Calculated properties

formula	space group	theory	result
Sr2Pt2Ge	C2/c	r2SCAN	interband ε2 (0.5 eV) 35; interband ε2 (0.75 eV) 28; interband ε2 (1 eV) 21; interband ε2 (1.25 eV) 17; interband ε2 (1.5 eV) 16; interband ε2 (2 eV) 15
BaPt2In	P6_3/mmc	r2SCAN	states at the Fermi level per eV per atom of its element (Ba 5d) 0.28; states at the Fermi level per eV per atom of its element (Pt 5d) 0.22; states at the Fermi level per eV per atom of its element (In 5s) 0.050; states at the Fermi level per eV per atom of its element (In 5p) 0.41
GdCo2SiP	I4mm	r2SCAN	magnetic moment 1.67 μB per atom
SrAu2GeSe4	I222	r2SCAN+rVV10	electron effective mass 0.47 electron masses